Relaxed structures from a DFT study of these cases:
- bulk polar (Pca21) ZrO2; stress-free
- bulk hcp Ru; stress-free
- a shorted capacitor of polar (Pca21) ZrO2 (111) between Ru(0001) electrodes; 6 cation planes thick, hcp Ru strained to fit the film, abrupt single-domain model

They can include metastable forms, forms that only their symmetry keeps from distorting, and reference structures, such as a clean host or a free molecule. Many lattices were held, and may come from another functional. Learned potentials proposed many of the starting structures, and made any amorphous part.

A periodic stack of film and electrode (47 O, 42 Ru and 24 Zr atoms), relaxed in r2SCAN+rVV10 with its third lattice vector free:
113
Lattice="-3.5037 6.2559 0 -7.3049 0 0 1.8781 1.6055 30.7985" pbc="T T T"
Zr -8.847 3.2 0.045
O -3.346 2.115 0.591
O -6.944 2.938 0.871
O -0.434 0.332 1.635
O -4.652 3.756 1.964
O -1.799 3.532 2.128
O -6.818 6.295 2.052
Zr -3.461 2.14 2.732
O -5.411 1.216 2.832
Zr -7.183 2.189 2.808
Zr -5.095 5.436 3.006
Zr -8.581 5.416 3.072
O -6.909 4.177 3.495
O -1.622 1.368 3.694
O -3.143 5.18 3.872
O -4.009 2.611 4.642
O -8.043 5.914 4.961
O -6.772 2.2 5.053
O -5.295 5.461 5.159
O -1.619 3.387 5.676
Zr -6.937 4.215 5.736
Zr -3.425 4.325 5.816
Zr -1.322 1.261 5.882
Zr -5.096 1.339 6.029
O -3.104 6.335 6.425
O -3.127 1.073 6.812
O -5.146 3.44 6.751
O -7.53 4.749 7.604
O -0.717 1.84 7.849
O -2.968 4.336 7.995
O -5.277 1.309 8.147
O -5.127 5.522 8.603
Zr -3.169 6.371 8.681
Zr -6.935 6.44 8.789
Zr -4.82 3.394 8.872
Zr -1.291 3.456 8.969
O -3.093 2.2 9.386
O -8.666 5.562 9.724
O -6.626 3.211 9.786
O -0.263 0.649 10.547
O -4.175 4.021 10.774
O -6.473 6.425 10.949
O -1.461 3.444 11.118
O -5.125 1.384 11.563
Zr -3.161 2.239 11.606
Zr -6.945 2.301 11.736
Zr -8.305 5.498 11.836
Zr -4.782 5.567 11.969
O -6.545 4.317 12.381
O -1.404 1.433 12.681
O -2.813 5.453 12.773
O -3.859 2.938 13.347
O -7.588 6.159 13.751
O -6.533 2.273 13.887
O -4.945 5.618 14.167
O -1.273 3.638 14.378
Zr -6.677 4.375 14.618
Zr -3.149 4.376 14.707
Zr -0.972 1.397 14.769
Zr -4.818 1.451 14.806
O -2.872 1.805 15.444
O -2.684 6.456 15.39
O -4.95 3.494 15.509
Ru -9.338 6.776 17.429
Ru -3.011 1.509 17.476
Ru -0.47 2.447 17.519
Ru -5.138 3.356 17.523
Ru -7.219 5.063 17.495
Ru -4.55 5.976 17.542
Ru -2.444 4.189 17.573
Ru -4.661 1.781 19.489
Ru -6.115 6.256 19.537
Ru -3.477 7.168 19.545
Ru -2.011 2.675 19.568
Ru -6.707 3.602 19.565
Ru -4.051 4.476 19.566
Ru -1.426 5.379 19.568
Ru -3.108 1.497 21.635
Ru -0.452 2.399 21.648
Ru -5.134 3.276 21.64
Ru -7.178 5.083 21.648
Ru -4.557 5.978 21.643
Ru -1.916 6.878 21.641
Ru -2.5 4.181 21.653
Ru -4.657 1.784 23.772
Ru -2.014 2.69 23.77
Ru -6.713 3.588 23.785
Ru -4.072 4.481 23.755
Ru -1.425 5.374 23.785
Ru -6.116 6.239 23.776
Ru -3.482 7.151 23.791
Ru -3.07 1.497 25.827
Ru -5.136 3.301 25.837
Ru -2.518 4.201 25.843
Ru -0.468 2.381 25.889
Ru -7.194 5.068 25.929
Ru -4.562 5.951 25.888
Ru -1.927 6.853 25.894
Ru -4.598 1.838 27.813
Ru -2.058 2.704 27.855
Ru -6.67 3.486 27.931
Ru -4.063 4.424 27.875
Ru -6.113 6.283 27.947
Ru -1.46 5.373 27.98
Ru -3.53 7.074 27.968
O 0.499 3 29.977
O -6.211 6.464 30.047
O -1.384 5.8 30.116
O -3.573 6.786 30.212
Zr -1.588 1.886 30.41
Zr -8.879 7.833 30.442
O -3.604 2.566 30.723
Zr -3.223 4.707 30.716
